Crystal & Space group & Case & Method & Remark & Result & measured \\
\hline
YB$_2$ & - & slab cut parallel to the (11$\bar{2}$0) plane, thickness ~10 Å, Hf replacing the outermost Y atoms & r2SCAN & - & density of states within about 0.2 eV of the Fermi energy 0.520 states/eV per atom & - \\
NiAs-type CrSb & P63/mmc & - & PBEsol & - & density of states within about 0.2 eV of the Fermi energy 0.583 states/eV per atom; mean Fermi velocity ⟨v$_F$⟩ 4.524 10⁵ m/s; spin polarization around the Fermi energy 24.20 %; maximum spin magnetic moment on a single atom 2.638 μ_B & ordered moment 2.7 μB (for Cr, 298 K, neutron diffraction) \\
1T-TiSe$_2$ & P$\bar{3}$m1, trigonal & two-dimensional structure, 4 monolayers & rev-vdW-DF2 & - & density of states within about 0.2 eV of the Fermi energy 0.321 states/eV per atom & - \\
Mo & - & slab cut parallel to the (111) plane, thickness ~8 Å, Fe replacing the outermost Mo atoms & AM05 & - & density of states within about 0.2 eV of the Fermi energy 0.762 states/eV per atom; spin polarization around the Fermi energy -12.64 %; maximum spin magnetic moment on a single atom 2.127 μ_B & - \\
1T-CrTe$_2$ & - & two-dimensional structure, 3 monolayers & LDA & - & density of states within about 0.2 eV of the Fermi energy 0.603 states/eV per atom; spin polarization around the Fermi energy 61.34 %; maximum spin magnetic moment on a single atom 2.558 μ_B & - \\
W$_2$MoSi$_6$ & - & slab cut parallel to the (001) plane, ~10 Å slab cut parallel to the {100} planes of the tetragonal parent structure & PBE & - & density of states within about 0.2 eV of the Fermi energy 0.516 states/eV per atom & - \\
Nb2CN & R-3m & - & PBEsol & - & density of states within about 0.2 eV of the Fermi energy 0.311 states/eV per atom; mean Fermi velocity ⟨v$_F$⟩ 7.243 10⁵ m/s & - \\
L21 Co$_2$FeSi(110) surface & - & 5.9 Å thick film & r2SCAN & - & density of states within about 0.2 eV of the Fermi energy 0.526 states/eV per atom; spin polarization around the Fermi energy -37.35 %; maximum spin magnetic moment on a single atom 3.128 μ_B & - \\
α-Ti(0001) surface & - & 9.3 Å thick film & PBEsol & - & density of states within about 0.2 eV of the Fermi energy 1.735 states/eV per atom & - \\
ordered In$_{0.5}$Ga$_{0.5}$P$_{0.5}$Sb$_{0.5}$ & R3m, rhombohedral & - & PBE & - & density of states within about 0.2 eV of the Fermi energy 0.160 states/eV per atom; mean Fermi velocity ⟨v$_F$⟩ 3.631 10⁵ m/s & - \\
TaWSe$_4$ & C2/m, monoclinic & two-dimensional structure, 2 monolayers & PBE+D3(BJ) & - & density of states within about 0.2 eV of the Fermi energy 0.540 states/eV per atom & - \\
IrTe2 & C2/m & - & PBE & - & density of states within about 0.2 eV of the Fermi energy 0.218 states/eV per atom & - \\
Co3Ge2 & P-6m2 & - & LDA & - & density of states within about 0.2 eV of the Fermi energy 1.036 states/eV per atom; spin polarization around the Fermi energy -43.43 %; maximum spin magnetic moment on a single atom 0.929 μ_B & - \\
NiAu(001) surface & C2/m, monoclinic & 12.9 Å thick film & PBEsol & - & density of states within about 0.2 eV of the Fermi energy 1.264 states/eV per atom; spin polarization around the Fermi energy -65.12 %; maximum spin magnetic moment on a single atom 0.575 μ_B & - \\
CrB$_4$(010) surface & Pnnm, orthorhombic & 10.9 Å thick film & r2SCAN & - & density of states within about 0.2 eV of the Fermi energy 0.281 states/eV per atom & - \\
ordered PtGe$_{0.5}$Si$_{0.5}$(010) surface & Pmc2$_1$, orthorhombic & 6.0 Å thick film & PBEsol & - & density of states within about 0.2 eV of the Fermi energy 0.538 states/eV per atom & - \\
W2GeSi3 & Amm2 & - & AM05 & doubtful & density of states within about 0.2 eV of the Fermi energy 0.115 states/eV per atom & - \\
fcc Ni(110) surface & - & 11.0 Å thick film & PBEsol & - & density of states within about 0.2 eV of the Fermi energy 1.814 states/eV per atom; spin polarization around the Fermi energy -79.28 %; maximum spin magnetic moment on a single atom 0.779 μ_B & - \\
TiSnS$_2$Se$_2$ & C2/m, monoclinic & two-dimensional structure, 2 monolayers & r2SCAN & - & density of states within about 0.2 eV of the Fermi energy 0.190 states/eV per atom & - \\
PbBi & - & (010) film, about 13 Å thick (on the ordered crystal's own axes), with In for the outermost Pb & PBEsol & - & density of states within about 0.2 eV of the Fermi energy 0.529 states/eV per atom & - \\
RuO2 & P42/mnm & (001) surface, 4.6 Å film & PBE & - & density of states within about 0.2 eV of the Fermi energy 0.646 states/eV per atom & - \\
KIn$_2$Ga$_2$(100) surface & I4/mmm, tetragonal & 4.6 Å thick film & r2SCAN & doubtful & density of states within about 0.2 eV of the Fermi energy 0.462 states/eV per atom & - \\
MnAs & Pnma, orthorhombic & - & PBEsol & - & density of states within about 0.2 eV of the Fermi energy 0.533 states/eV per atom; spin polarization around the Fermi energy -44.24 %; maximum spin magnetic moment on a single atom 1.668 μ_B & MnAs (NiAs type, P63/mmc): ordered moment 3.5 μB (powder, for Mn, 130 K, magnetic form factor extrapolated to zero scattering vector, neutron diffraction) \\
HfTaSe$_4$ & P2/m, monoclinic & two-dimensional structure, layer count 1 & rev-vdW-DF2 & - & density of states within about 0.2 eV of the Fermi energy 0.371 states/eV per atom & - \\